Computed values

Task: estimate the DFT (r2SCAN) result for Fe4CoSiB2 (I4/mcm).
Answer: density 7.11 g/cm³, energy above competing phases 82 meV/atom, cohesive energy 5.28 eV/atom and states at Fermi level 0.73 per eV per atom

Q: What does DFT (r2SCAN) give for SrLaZnRuO6 (Pc)?
A: The energy of formation is -2.40 eV per atom.

Task: estimate the DFT (r2SCAN) result for wurtzite-derived magnesium germanium nitride.
Answer: hydrostatic piezoelectric coefficient 0.6 pC/N, least principal strain coefficient in a field along the polar axis -3.8 pC/N, largest piezoelectric shear coefficient 8.3 pC/N and largest coupling of a shear thickness vibration 7.8 %

Task: estimate the HSEsol result for monoclinic AgCdAlTe₃ (Cm).
Answer: volume 31.2 Å³ per atom